Within transition-state theory on ωB97M(2)//PBE0-D3(BJ), the gas-phase reaction Ge(Me-amd)2 + H2O → Ge(OH)(Me-amd) + HMe-amd (Me-amd: N,N'-dimethylacetamidinato) (remark: not checked against measurements; the barrier from the reactants' complex may be much higher) is found to have a log10 of the rate per molecule in s⁻¹ under 100 Pa of the co-reactant (200 °C) of -3.5, a log10 of the rate per molecule in s⁻¹ under 100 Pa of the co-reactant (300 °C) of -2.5 and a log10 of the rate per molecule in s⁻¹ under 100 Pa of the co-reactant (400 °C) of -1.7.
the gas-phase reaction HfEt4 + H2O → HfEt3(OH) + C2H6 was studied in transition-state theory on ωB97M-V//PBE0-D3(BJ) (remark: not checked against measurements; the reactants first form a complex; the barrier from the reactants' complex may be much higher), where its log10 of the rate per molecule in s⁻¹ under 100 Pa of the co-reactant (200 °C) equals 3.2, its log10 of the rate per molecule in s⁻¹ under 100 Pa of the co-reactant (300 °C) equals 2.9 and its log10 of the rate per molecule in s⁻¹ under 100 Pa of the co-reactant (400 °C) equals 2.8.
Within transition-state theory on ωB97M(2)//PBE0-D3(BJ), the gas-phase reaction PH2(tBu) + H2O → PH2(OH) + isobutane (remark: not checked against measurements; the barrier from the reactants' complex may be much higher) is found to have a log10 of the rate per molecule in s⁻¹ under 100 Pa of the co-reactant (200 °C) of -31.2, a log10 of the rate per molecule in s⁻¹ under 100 Pa of the co-reactant (300 °C) of -25.3 and a log10 of the rate per molecule in s⁻¹ under 100 Pa of the co-reactant (400 °C) of -21.2.
the gas-phase reaction SeF2 + H2O → SeF(OH) + HF was studied in transition-state theory on ωB97M-V//PBE0-D3(BJ) (remark: not checked against measurements; the barrier from the reactants' complex may be much higher), where its log10 of the rate per molecule in s⁻¹ under 100 Pa of the co-reactant (200 °C) equals -9.5, its log10 of the rate per molecule in s⁻¹ under 100 Pa of the co-reactant (300 °C) equals -7.3 and its log10 of the rate per molecule in s⁻¹ under 100 Pa of the co-reactant (400 °C) equals -5.8.
Within transition-state theory on PBE0-D3(BJ), the gas-phase reaction In(OMe)3 + H2S → In(OMe)2(SH) + MeOH (remark: not checked against measurements; the reactants first form a complex; the barrier from the reactants' complex may be much higher; at the collision or kT/h limit) is found to have a log10 of the rate per molecule in s⁻¹ under 100 Pa of the co-reactant (200 °C) of 6.8 and a log10 of the rate per molecule in s⁻¹ under 100 Pa of the co-reactant (300 °C) of 6.8.
the gas-phase reaction AlH3(NEtMe2) + H2O → AlH2(OH)(NEtMe2) + H2 was studied in transition-state theory on ωB97M(2)//PBE0-D3(BJ) (remark: not checked against measurements; the barrier from the reactants' complex may be much higher), where its log10 of the rate per molecule in s⁻¹ under 100 Pa of the co-reactant (200 °C) equals -2.2, its log10 of the rate per molecule in s⁻¹ under 100 Pa of the co-reactant (300 °C) equals -1.5 and its log10 of the rate per molecule in s⁻¹ under 100 Pa of the co-reactant (400 °C) equals -0.9.
the gas-phase reaction SrCp2 + H2O → SrCp(OH) + CpH was studied in transition-state theory on ωB97M(2)//PBE0-D3(BJ) (remark: not checked against measurements; the saddle lies below the separated products; the barrier from the reactants' complex may be much higher), where its log10 of the rate per molecule in s⁻¹ under 100 Pa of the co-reactant (200 °C) equals 0.0, its log10 of the rate per molecule in s⁻¹ under 100 Pa of the co-reactant (300 °C) equals 0.6 and its log10 of the rate per molecule in s⁻¹ under 100 Pa of the co-reactant (400 °C) equals 1.0.
Within transition-state theory on PBE0-D3(BJ), the gas-phase reaction MgMe2 + H2O → MgMe(OH) + CH4 (remark: not checked against measurements; the reactants first form a complex; the barrier from the reactants' complex may be much higher) is found to have a log10 of the rate per molecule in s⁻¹ under 100 Pa of the co-reactant (400 °C) of 6.8.